* MgRh4ZnGa2 (P4/mmm), neutral Rh-on-Zn antisite, 32-atom cell: EV93 DOS within ~0.4 eV of EF 0.438 states/eV per atom
* Sc₄Hf₃ZrIr₄Co₄ (P4̄3m, no. 215): PBEsol DOS within ~0.4 eV of EF 0.748 states/eV per atom, excess enthalpy over a mechanical mixture of F4̄3m ScHfIrCo and F4̄3m ScZrIrCo 0.230 meV atom⁻¹
* CrNi₈ (I4/mmm, no. 139): PBEsol DOS within ~0.4 eV of EF 1.543 states/eV per atom, spin polarisation in the vicinity of the Fermi level -13.41 %, largest atomic spin magnetic moment 0.226 μ_B
* ordered PtGe₀.₅Si₀.₅ (Pmc2₁, no. 26): r2SCAN DOS within ~0.4 eV of EF 0.244 states/eV per atom